Simulation summary

the reaction Hf(cyclo[CCHCHCHCH])Cp(NH)Cl* → HfCp(NH)Cl* + cyclo[CCHCHCHCH]* on Hf/N-terminated HfN(100) was studied in r2SCAN+rVV10//rev-vdW-DF2 (remark: this method puts whole depositions too far uphill), where its surface reaction energy ΔE, each adsorbate in its own cell equals 0.22 eV.

the H-transfer step from adsorbed CH3NC(CH3)O to the Co(0001) surface, CH3NC(CH3)O* → CH3C(O)NCH2* + H* was studied in RPBE//rev-vdW-DF2 (remark: not checked against measurements), where its surface reaction energy ΔE, each adsorbate in its own cell equals 0.21 eV.

Within RPBE//rev-vdW-DF2, the reaction SiH2Cl2* → SiH2Cl* + Cl* on Co/Si-terminated CoSi(100) precovered with 3.4 CO per nm² (1.17 nm² cell) (remark: not checked against measurements) is found to have a surface reaction energy ΔE, each adsorbate in its own cell of -0.11 eV.

Within rev-vdW-DF2, the H-transfer step from adsorbed HCN to the Ir(100) surface, HCN* → CN* + H* (remark: not checked against measurements) is found to have a surface reaction energy ΔE, each adsorbate in its own cell of 0.00 eV.

the reaction SiF* + H* → HF* + Si* on Pt(111) was studied in optB88-vdW//rev-vdW-DF2 (remark: not checked against measurements), where its surface reaction energy ΔE, each adsorbate in its own cell equals 1.92 eV.

Within rev-vdW-DF2 on r2SCAN+rVV10 geometries, the reaction Si-O + HCl → Si-Cl + H-O of one molecule with one Si-O bond in vitreous Si4O5N2 (one site selected for a low-lying transition state and product, d(Si–O) = 1.64 Å, ∠Si–O–Si = 94°, attacked Si with 3 O and 1 N neighbors, leaving O with 2 Si) (remark: the same calculation in r2SCAN+rVV10 missed its lab check on reaction energies; a learned potential made the glass) is found to have an overall reaction energy from the free gas molecule and guest-free glass to the product (negative if downhill) of -0.48 eV.

Within optB88-vdW//rev-vdW-DF2, AlClI* → AlCl* + I* on Al/Cu-terminated θ-CuAl2(101) (remark: this method puts whole depositions too far uphill) is found to have a surface reaction energy ΔE, each adsorbate in its own cell of -0.12 eV.

the surface reaction cyclo[CH2CH2CH2CHCH]* → cyclo[CH2CH2CHCHCH]* + H* over the Si-terminated (210) facet of HfSi (axes b < c < a) was studied in RPBE//rev-vdW-DF2 (remark: not checked against measurements), where its surface reaction energy ΔE, each adsorbate in its own cell equals 0.85 eV.

The reaction Sn(NMe2)4 → Sn(NMe2)3* + NMe2* (dissociative adsorption) on bare wurtzite ZnO(10-10) (1.34 nm² cell) was studied in HSE06-D3(BJ)//r2SCAN+rVV10 (remark: not checked against measurements; charge probably enters the slab's conduction band, so it's sensitive to the k-mesh and method), where its reaction energy ΔE, separated reactants → product equals -2.93 eV.

the elementary step CH2* → CH* + H* on the Al/Cu-terminated η2-CuAl(001) surface, with cell axes ordered b < c < a was studied in rev-vdW-DF2 (remark: not checked against measurements), where its surface reaction energy ΔE, each adsorbate in its own cell equals 0.48 eV.

Within optB88-vdW//rev-vdW-DF2, the reaction Si3H8* + Br* → SiH3SiH2SiH2* + HBr* on Si/Ti-terminated C54-TiSi2(131) (axes a < b < c) (remark: not checked against measurements; a bond is so stretched that an adsorbate may be little more than its pieces) is found to have a surface reaction energy ΔE, each adsorbate in its own cell of 1.05 eV.

The reaction CCTBA → CO* + C11H10Co2O5* (dissociative adsorption) on clean monoclinic HfO2(-111) (1.31 nm² supercell) was studied in HSE06-D3(BJ)//r2SCAN+rVV10 (remark: not checked against measurements; its electronic state is in doubt), where its reaction energy ΔE, separated reactants → product equals -0.33 eV.